{"compound": "CuAgNb2O6", "space_group": "P2_1", "method": "SG4", "remark": "doubtful: it includes the strain energy of another functional's geometry", "energy relative to the composition-weighted average of CuNbO3 and AgNbO3 in their P21/c forms [meV atom⁻¹]": 20.84}
{"compound": "Cu3AgNb4O12", "space_group": "P1", "method": "HSE06", "remark": "doubtful: it includes the strain energy of another functional's geometry", "energy relative to the composition-weighted average of CuNbO3 and AgNbO3 in their P21/c forms [meV atom⁻¹]": 16.37}